DFT results

GaAlN2 in P4/mmm, (110) surface, 8.3 Å film
functional: r2SCAN+SOC
electron affinity: 2.96 eV

corundum-type In2O3 in R-3c, (0001) surface, 7.3 Å film
functional: AM05
ionization potential: 6.73 eV
measured: In2O3 (Ia-3): ionisation energy = 8.15 eV